crystal & space group & case & theory & remark & result & measured \\
\hline
Rh$_6$LaSi$_3$Sb & P$\bar{6}$m2, No. 187 & - & r2SCAN & - & unit cell dimension a 7.200 Å; cell parameter along the c axis 3.868 Å & - \\
BiSnSbTe$_4$ & - & nanosheet & MS1 & - & conduction band minimum below the vacuum level 4.3 eV & - \\
Cu$_4$FeLa$_4$BaO$_{13}$ & P4/m, No. 83 & neutral La vacancy defect, 46 atoms per supercell & HSE06 & - & electronic density of states near the Fermi level (within about 0.4 eV) 0.073 states/eV per atom; spin polarisation near the Fermi level 99.57 %; net spin magnetization integrated over the cell 13 Bohr magnetons; largest atomic spin magnetic moment 3.860 Bohr magnetons & - \\
IrCaO$_3$ & Pnma, No. 62 & (001) surface plane, 7.9 Å thick layer & HSE06 & - & E$_{vac}$ − E$_F$ 5.1 eV & - \\
WTaSe$_4$ & P$\bar{6}$m2, No. 187 & neutral interstitial F, vs. pure elements, 24 atoms/cell & LDA & doubtful: it includes the strain energy of another functional's geometry & E$_f$ -1.6 eV & - \\
InCu$_4$Mn & P6$_3$mc, No. 186 & (10$\bar{1}$0) surface plane, 12.7 Å thick layer & PBEsol & - & E$_{vac}$ − E$_F$ 4.5 eV & - \\
Pt$_3$Mn$_2$Ti & Cmmm, No. 65 & - & r2SCAN+SOC & not the ground state; doubtful & magnetic moment per atom 1.3 Bohr magnetons per atom & - \\
ordered Sn$_{0.1}$Ge$_{0.9}$ & Imm2, No. 44 & neutral Ge vacancy defect (site 5 of 5), 30-atom simulation cell, Ge-rich chemical potentials & r2SCAN & - & E$_f$ 2.9 eV & - \\
ordered Ti$_5$Al$_{0.5}$Ga$_{0.5}$ & C2/m, No. 12 & - & rSCAN & doubtful: it includes the strain energy of another functional's geometry & ΔE$_f$ -0.2 eV atom⁻¹ & - \\
KNiAu3C6N6 & P312 & neutral N-on-C antisite, 34-atom cell & r2SCAN+rVV10 & - & net spin magnetization integrated over the cell 3 Bohr magnetons; largest atomic spin magnetic moment 1.704 Bohr magnetons & - \\
ordered IrIn$_{0.2}$Al$_{0.8}$ & P4/mmm, No. 123 & - & BLYP & - & electronic density of states near the Fermi level (within about 0.2 eV) 0.248 states/eV per atom & - \\
TiIr2Cu & P4/mmm & neutral Ir vacancy, 32-atom cell & r2SCAN & - & mean outward NN displacement Δr around the defect -0.025 Å; maximum displacement of a host atom from its unrelaxed position 0.071 Å & - \\
ZrMnGe2 & P4/nmm & - & r2SCAN & - & V/N 17 Å^3/atom & - \\
Ba4LaO5 & I4 & F substituting for O (next to 5 Ba and 1 La), 1 in 15 & vdW-DF3-opt2 & - & electronic density of states near the Fermi level (within about 0.4 eV) 0.247 states/eV per atom & - \\
ZrCu$_2$Tl$_2$S$_4$ & P$\bar{1}$, No. 2 & S-site Sb (3-fold site), sublattice concentration 1/12 & PBEsol & - & calculated ε(lowest unoccupied) − ε(highest occupied) 0.000 eV & - \\
Zr2NbAu & P4/mmm & (110) surface, 9.7 Å film & rev-vdW-DF2 & - & electronic density of states near the Fermi level (within about 0.2 eV) 1.258 states/eV per atom & - \\
CuPt-ordered Ga2PAs & R3m & (11-20) surface, 5.9 Å film & r2SCAN & - & surface formation energy 0.8 J m-2 & - \\
CuCo$_2$Ru & I$\bar{4}$m2, No. 119 & (100) surface plane, 5.3 Å thick layer & PBEsol & - & surface formation energy 2.7 J m-2 & - \\
CuAcF$_6$ & R$\bar{3}$m, No. 166 & (11$\bar{2}$0) surface plane, 7.1 Å thick layer & HSE06 & - & magnetic moment per atom 0.2 Bohr magnetons per atom & - \\
MgGeP2 & I-42d & Se substituting for Ge, 25% Se & MN12-SX & - & calculated max. energy gap near E$_F$ 0.492 eV; calculated ε(lowest unoccupied) − ε(highest occupied) 0.492 eV & undoped MgGeP2 (sphalerite, F-43m): band gap = 2.0 eV \\
Sc4CoNi3 & P4/mmm & - & r2SCAN & doubtful & ΔE$_f$ -0.5 eV atom⁻¹ & - \\
VCuK$_2$Se$_4$ & Fddd, No. 70 & (100) surface plane, 4.2 Å thick layer & HSE06 & - & conduction band minimum below the vacuum level 3.5 eV & - \\
GeSbTe$_3$ & R3m, No. 160 & nanosheet, layer count 2 & rVV10 & - & cleavage energy 0.5 J m-2 & - \\
As4TeS5 & Cm & - & r2SCAN+D4 & doubtful & electron effective mass 0.32 m₀ & - \\
ordered InCl$_{0.25}$I$_{0.75}$ & Cmmm, No. 65 & In-site Zn (next to 1 Cl and 5 I), sublattice concentration 1/16 & DD-r2SCANH & doubtful: the cells may differ in a second way, such as a distortion that only some of them made, so their differences needn't come from the stated change & calculated max. energy gap near E$_F$ 1.330 eV; calculated ε(lowest unoccupied) − ε(highest occupied) 1.330 eV & - \\
MoNbSi & P31m, No. 157 & - & r2SCAN & - & unit cell dimension a 6.918 Å; cell parameter along the c axis 3.337 Å & - \\
stannite SnHgCu$_2$Te$_4$ & - & Te-site Cl, sublattice concentration 1/16 & PET-MAD-S 1.6 (machine-learned potential) & - & substitutional energy -0.3 eV & - \\
VAu7Cu8 & C2/m & far pair & r2SCAN & - & electronic density of states near the Fermi level (within about 0.4 eV) 0.376 states/eV per atom; spin polarisation near the Fermi level 15.31 %; net spin magnetization integrated over the cell 5.39 Bohr magnetons; largest atomic spin magnetic moment 2.353 Bohr magnetons & - \\
PtSe$_2$ & - & nanosheet & r2SCAN & - & conduction band minimum below the vacuum level 4.4 eV & - \\
CrCo5Ga4 & P4/mmm & - & PET-OMat-S (machine-learned potential) & - & V/N 12 Å^3/atom & - \\
Pd$_5$YSi & P4/mmm, No. 123 & neutral Si antisite on the Pd site (11-fold site), vs. pure elements, 28 atoms/cell & r2SCAN-L & doubtful: it includes the strain energy of another functional's geometry & E$_f$ 1.9 eV & - \\
Nb$_5$B$_2$As & Fmmm, No. 69 & - & r2SCAN-L & - & electronic density of states near the Fermi level (within about 0.4 eV) 0.303 states/eV per atom & - \\